DFT results

formula  system  method  remark  stable charge across the gap of monolayer MoS2 [e]
S_O near the interface of monolayer MoS₂ capped with amorphous SiO₂  a-SiO₂ side, 3.2 Å from interface 2, site with 2 Si nearest neighbors  TASK  one site in one model; shallow levels aren't counted  0.00